| Formula | Symmetry | System | Functional | Remark | net spin within the atom's Voronoi cell [electrons] |
|---|---|---|---|---|---|
| monoclinic hafnium dioxide | P2_1/c, no. 14 | copper-tin pair (Cu(i)–Sn(Hf)), charge 0, spin 1/2, about C1 symmetry, nucleus: Cu with 3 O at 1.97 to 2.03 Å, 1 Sn at 2.45 Å and 2 Hf at 2.75 Å, part of the defect, 2.45 Å from the atom with the most spin | DD-PBE0 on HSE06 geometries | this charge is never the stable one | 0.092 |